compound & symmetry & method & result & measured \\
\hline
dilithium tetraborate & C2 & DFT-r2SCAN & mass density 2.99 g/cc; formation energy ΔE$_{cp}$ relative to the most competing phases 62 meV/atom; cohesive energy 6.20 eV/atom & Li2B4O7 (I41cd): density = 2.45 g/cm³ (single crystal) \\
cerium(III) oxychloride & P4/nmm & r2SCAN+rVV10 & highest magnetic moment on any atom 0.93 Bohr magnetons; magnetization 0.21 T; energy of the lowest non-ferromagnetic order relative to the ferromagnetic state 3 meV per magnetic atom & - \\
MnFe$_2$B & I$\bar{4}$ & DFT-r2SCAN & mass density 7.21 g/cc; formation energy ΔE$_{cp}$ relative to the most competing phases 76 meV/atom; cohesive energy 4.85 eV/atom; electronic DOS g(E$_F$) 0.56 per eV per atom & - \\
ordered YGa$_{0.5}$Al$_{2.5}$ & Amm2 & DFT-r2SCAN & total magnetic moment per atom 0.00 μ_B/atom & - \\
Li$_5$AlS$_4$ & Pm & DFT-HSE06 & ΔE$_f$ -1.40 eV/atom & - \\
Tl2PdCl4 & P4/mmm & r2SCAN with spin-orbit coupling & bandgap computed using r2SCAN with SOC 0.95 eV & - \\
AcFeO3 & Pm-3m & r2SCAN+U & total magnetic moment per atom 0.00 μ_B/atom & - \\
HfNi$_2$IrB$_2$ & P6$_2$22 & DFT-r2SCAN & calculated bandgap 0.00 eV & - \\